{"formula": "FeCo₂Ni", "sg": "P4/mmm", "xc": "PET-OMat-S (machine-learned potential)", "G_VRH [GPa]": 82.55, "aggregate Young's modulus Y (VRH) [GPa]": 213.8, "elastic stiffness constant C11 [GPa]": 235.9, "elastic stiffness constant C12 [GPa]": 151.3, "elastic stiffness constant C13 [GPa]": 143.8, "elastic stiffness constant C33 [GPa]": 215.8}
{"formula": "TaMnPtAl", "sg": "F-43m", "xc": "LDA", "mean atomic volume [Å³/atom]": 14.0}
{"formula": "NbSi₇C₈", "sg": "P3m1", "xc": "PBEsol", "mean atomic volume [Å³/atom]": 10.8}
{"formula": "rock-salt LaP", "sg": "Fm-3m", "xc": "MS2", "remark": "doubtful", "electronic density of states near the Fermi level (within about 0.2 eV) [states/eV per atom]": 0.046}